## ilmenite-type sodium manganese trichloride, neutral Cl<sub>i</sub>, simulation box of 30 atoms
HSE06 results
calculated widest gap near the Fermi level: 2.299 eV
calculated gap between filled and empty levels: 0.494 eV
net spin moment of the cell: 29 μB
largest spin moment on one atom: 4.581 μB

## TaSn<sub>2</sub>SSe<sub>5</sub> [Cm], neutral F<sub>i</sub>, pure-element reservoirs, 27-atom supercell
SevenNet-0 (machine-learned potential) results
remark: doubtful: it includes the strain energy of another functional's geometry
formation energy: -1.28 eV

## YV4Cu3O12 [Im-3], neutral O vacancy, 40-atom cell
PBEsol results
density of states within about 0.4 eV of the Fermi level: 0.426 states/eV per atom
spin polarisation near the Fermi level: 48.21 %
net spin moment of the cell: 5.365 μB
largest spin moment on one atom: 0.797 μB

## RuNiCuAl<sub>2</sub>(100) [I4mm], film thickness 4.4 Å
PBEsol results
surface energy: 2.61 J/m2